| Crystal | System | Theory | Remark | Result |
|---|---|---|---|---|
| amorphous InGaZnO4 of low density (5.53 g/cm³) | Ga atom (bonded to 4 O; 3.77 Å from the defect) at an O vacancy (charge +2; the missing O was bonded to 1 In, 1 Ga and 1 Zn; nearest metals Ga at 2.0 Å, Zn at 2.1 Å, In at 2.3 Å, Ga at 2.6 Å and Ga at 3.3 Å) | HSE06 on r2SCAN geometries | such values missed their lab check; a learned potential made the glass; includes a lasting rearrangement of the glass | ⁷¹Ga NMR quadrupolar coupling parameter C_Q -17.3 MHz |
| amorphous In-Ga-Zn oxide (In:Ga:Zn = 1:1:2) | Ga atom (bonded to 4 O; 3.72 Å from the defect) at an O vacancy holding one H (charge -1; as H on metal; the missing O was bonded to 1 In, 1 Ga and 2 Zn; nearest metals Zn at 1.9 Å, Zn at 1.9 Å, In at 2.5 Å, Ga at 2.9 Å and In at 3.4 Å) | HSE06 on r2SCAN geometries | such values missed their lab check; a learned potential made the glass; it may ionize in a larger cell; metals trap two of the electrons, and in HSE06 such forms are almost never as stable as charge +1; includes a lasting rearrangement of the glass | ⁷¹Ga NMR quadrupolar coupling parameter C_Q -17.6 MHz |
| Ga<sub>2</sub>O<sub>3</sub> in the amorphous phase | Ga atom (bonded to 4 O; 3.66 Å from the defect) at an O vacancy holding two H (charge 0; as two H on metals; the missing O was bonded to 3 Ga; nearest metals Ga at 1.7 Å, Ga at 1.9 Å, Ga at 2.1 Å, Ga at 2.9 Å and Ga at 3.2 Å) | DFT (r2SCAN) | such values missed their lab check; a learned potential made the glass | ⁷¹Ga NMR quadrupolar coupling parameter C_Q 2.4 MHz; asymmetry parameter η of the electric field gradient tensor 0.66 |
| amorphous In-Ga-Zn oxide (In:Ga:Zn = 2:2:1) | Ga atom (bonded to 4 O; 3.61 Å from the defect) at interstitial H (charge -1; as H on metal; nearest metals Zn at 1.6 Å, In at 1.9 Å, In at 3.0 Å, Zn at 3.3 Å and Zn at 3.3 Å) | HSE06 on r2SCAN geometries | such values missed their lab check; a learned potential made the glass; usually not the lowest form at this charge; includes a lasting rearrangement of the glass | ⁷¹Ga NMR quadrupolar coupling parameter C_Q 22.1 MHz |
| indium gallium oxide (amorphous, 3 In per 1 Ga) | Ga atom (bonded to 5 O at 1.88 to 1.98 Å), sample 3, generated by quenching, no defect introduced | HSE06 on r2SCAN geometries | such values missed their lab check; a learned potential made the glass | ⁷¹Ga NMR quadrupolar coupling parameter C_Q 7.7 MHz |
| amorphous In-Ga oxide (In:Ga = 1:1) | Ga atom (bonded to 5 O; to 6 O without the defect; 2.19 Å from the defect) at an O vacancy (charge +2; the missing O was bonded to 1 In and 2 Ga; nearest metals In at 2.1 Å, Ga at 2.2 Å, Ga at 2.3 Å, Ga at 2.7 Å and Ga at 3.2 Å) | DFT (r2SCAN) | such values missed their lab check; a learned potential made the glass; includes a lasting rearrangement of the glass | ⁷¹Ga NMR quadrupolar coupling parameter C_Q 20.0 MHz; asymmetry parameter η of the electric field gradient tensor 0.25 |
| amorphous In-Ga-Zn oxide (In:Ga:Zn = 3:1:1) | Ga atom (bonded to 4 O; 3.50 Å from the defect) at an O vacancy holding one H (charge +1; as H on metal; the missing O was bonded to 3 In and 1 Ga; nearest metals Ga at 2.0 Å, In at 2.3 Å, In at 2.4 Å, In at 2.5 Å and In at 2.9 Å) | DFT (r2SCAN) | such values missed their lab check; a learned potential made the glass | ⁷¹Ga NMR quadrupolar coupling parameter C_Q 33.4 MHz; asymmetry parameter η of the electric field gradient tensor 0.45 |
| amorphous multicomponent oxide with In, Ga and Zn cations in a mole ratio of 4:2:3 | Ga atom (bonded to 4 O; 3.68 Å from the defect) at an O vacancy (charge +2; the missing O was bonded to 2 In and 1 Ga; nearest metals In at 2.3 Å, In at 2.3 Å, Ga at 2.4 Å, Zn at 2.6 Å and Zn at 3.4 Å) | HSE06 on r2SCAN geometries | such values missed their lab check; a learned potential made the glass | ⁷¹Ga NMR quadrupolar coupling parameter C_Q 13.6 MHz |
| amorphous In-Ga-Zn oxide (In:Ga:Zn = 5:1:6) | Ga atom (bonded to 5 O at 1.86 to 2.14 Å), defect-free, quenched sample 2 | DFT (r2SCAN) | such values missed their lab check; a learned potential made the glass | ⁷¹Ga NMR quadrupolar coupling parameter C_Q -22.7 MHz; asymmetry parameter η of the electric field gradient tensor 0.55 |
| gallium zinc oxide (amorphous, 5 Ga per 1 Zn) | Ga atom (bonded to 4 O at 1.78 to 1.93 Å), sample 1, generated by quenching, no defect introduced | HSE06 on r2SCAN geometries | such values missed their lab check; a learned potential made the glass | ⁷¹Ga NMR quadrupolar coupling parameter C_Q 27.1 MHz |
| amorphous multicomponent oxide with In, Ga and Zn cations in a mole ratio of 1:4:1 | Ga atom (bonded to 4 O at 1.79 to 1.89 Å), sample 1, generated by quenching, no defect introduced | LAK on r2SCAN geometries | such values missed their lab check; a learned potential made the glass | ⁷¹Ga NMR quadrupolar coupling parameter C_Q 16.4 MHz |
| indium gallium oxide (amorphous, 1 In per 5 Ga) | Ga atom (bonded to 4 O at 1.81 to 1.90 Å), sample 2, generated by quenching, no defect introduced | HSE06 on r2SCAN geometries | such values missed their lab check; a learned potential made the glass | ⁷¹Ga NMR quadrupolar coupling parameter C_Q 11.1 MHz |